We ran DFT-r2SCAN on germanium in silicon (001) strained by −3.9% and exposed to chlorine at Δμ = −0.22 eV and found that its surface energy per unit area is 0.630 J m⁻², its threshold chemical potential for clearing is -0.924 eV, its distance in chemical potential to a phase boundary is 0.70 eV and its segregation energy E<sub>seg</sub> is -0.0296 eV.
We ran DFT-r2SCAN on silicon in germanium (001) strained by +1.6% and exposed to chlorine at Δμ = −0.05 eV and found that its surface energy per unit area is 0.275 J m⁻², its threshold chemical potential for clearing is -0.858 eV and its distance in chemical potential to a phase boundary is 0.78 eV.